| Crystal | Symmetry | System | Functional | Remark | Defect formation energy [eV] |
|---|---|---|---|---|---|
| ZnPd3Pt3 | P6_3/m | neutral O_i center, 28-atom simulation cell, with respect to the elemental phases | DFT (PBEsol) | - | 1.01 |
| Cs2TeCl4I2 | I4/m | neutral Cl_I center, 36-atom simulation cell, with respect to the elemental phases | r2SCAN meta-GGA | - | -0.61 |
| Al2Cu5Ni | P4/mmm | neutral Ni_Cu center (next to 4 Al, 6 Cu and 2 Ni), 32-atom simulation cell, with respect to the elemental phases | BLYP | doubtful: it includes the strain energy of another functional's geometry | -0.40 |
| In5RuLa | P4/mmm | neutral In_Ru center, 28-atom simulation cell, with respect to the elemental phases | PET-OMat-S (machine-learned potential) | - | 0.58 |